Computed values

Compound; Space group; Method; Result
Ca2GeSi2; C2/m, no. 12; r2SCAN; "interband ε2 (3 eV) 16; interband ε2 (5 eV) 7.7"
Au2BaGeS3Se; P1, no. 1; r²SCAN+rVV10; "mean Bader basin volume (Ba) 28.1 Å³; mean Bader basin volume (Au) 26.2 Å³; mean Bader basin volume (Ge) 13.3 Å³; mean Bader basin volume (Se) 29.4 Å³; mean Bader basin volume (S) 26.6 Å³"
rubidium lead cadmium telluride (Rb2PbCd2Te4); C2/m, no. 12; r²SCAN+rVV10; "electron mass (along b) 0.27 m_e; electron mass (at 3° from a) 0.35 m_e; electron mass (at 3° from the normal to the ab plane) 2.3 m_e"
RbBiIn2I6; R3; r²SCAN+rVV10; theoretical least direct gap with spin-orbit coupling 0.75 eV
ThPaNi2As2; P-3m1; r2SCAN; "unscreened plasma energy of free electrons 2.45 eV; least unscreened plasma energy over polarisations 1.80 eV; lowest plasmon 15.65 eV; sunlight absorbed by an opaque piece 51 %; daylight through a 10 nm film 23 %; width of hyperbolic range 0.00 eV"
C14H10Hg2S2; P-1, no. 2; r²SCAN+rVV10; "electrons per atom (filled shells, Hg 5d) 9.8; band centre from the valence band top (filled shells, Hg 5d) -6.47 eV; electrons per atom (filled shells, C 2p) 3.2; band centre from the valence band top (filled shells, C 2p) -5.15 eV; electrons per atom (filled shells, H 1s) 0.6; band centre from the valence band top (filled shells, H 1s) -5.58 eV"
platinum gold tin germanide (PtAu2Sn2Ge2); C2/m, no. 12; r2SCAN; states at the Fermi level 0.32 per eV per atom
Y-Au compound Y2Au; Pnma, no. 62; r2SCAN; resistivity times mean free path along worst axis 31.7 ×10⁻¹⁶ Ω m²
C18H28N2O2; P-1, no. 2; r²SCAN+rVV10; "field gradient Vzz (O) 14.5 ×10²¹ V/m²; field gradient's asymmetry (O) 0.77; quadrupole coupling size (O) 8.98 MHz; highest NQR line (O) 2.47 MHz; field gradient Vzz (N) -9.81 ×10²¹ V/m²; field gradient's asymmetry (N) 0.06"
TaFe4Ir; F-43m; r2SCAN; "permittivity at 633 nm (ε1) 1.7; permittivity at 633 nm (ε2) 32"
TiAl3-type Pd3Tl; -; r2SCAN; "interband ε2 (3 eV) 9.3; interband ε2 (5 eV) 5.7"
Ti-Pt-Zn compound Ti3Pt2Zn2; Cmmm, no. 65; r2SCAN; sizes of spin moments (with spin-orbit coupling, Ti) 0.68 μB